| compound | system | functional | remark | result |
|---|---|---|---|---|
| bare Ru(0001) | reaction RuO4 → RuO3* + O*, 1.01 nm² cell, gas at 10 Pa | transition-state theory on rev-vdW-DF2//r2SCAN+rVV10 | this method missed its lab check on sticking probabilities; a higher saddle may lie on the way; a lower, reacted state exists; its electronic state is in doubt; other bonds change too; the path was followed in a higher electronic state | log10 of the backward rate constant (s⁻¹) at 250 °C 9.7 |
| wz-GaN:Ca,Zr with 4.17% Ca and 4.17% Zr as percentages of all cation sites | stress-free, one quasi-random Ga44Ca2Zr2N48 cell | r2SCAN+rVV10 | this method missed its lab check | ordinary component of the high-frequency dielectric tensor, E ⊥ c 5.55; εzz^∞ (z ∥ c) 5.72 |
| surface reaction Mo(CO)(NO)_ads → Mo(CO)_ads + NO_ads over Mo(111) | - | harmonic transition-state theory on optB88-vdW//rev-vdW-DF2 | the same calculation in rev-vdW-DF2 missed its lab check on barriers; only an estimate, as no saddle converged | log10 k_fwd (s⁻¹) at 200 °C 7.4; log10 k_fwd (s⁻¹) at 300 °C 8.4; log10 k_fwd (s⁻¹) at 400 °C 9.1; base-10 logarithm of the per-site reverse rate constant in s⁻¹ at 300 °C and unit coverages 10.3 |
| gas-phase dissociative electron attachment e⁻ + SbH2(OMe) → SbH2 + OCH3⁻ | - | B2GP-PLYP-D3(BJ)//ωB97X-D3(BJ) | not checked against measurements | thermochemical reaction threshold ΔE(0 K) 1.24 eV |